Calculated properties

Formula, Symmetry, Method, Calculated largest energy gap near the Fermi level [eV], Calculated energy of the lowest unoccupied state relative to the highest occupied state [eV]
KHClI, No. 6, DFT-PBEsol, 4.052, 4.052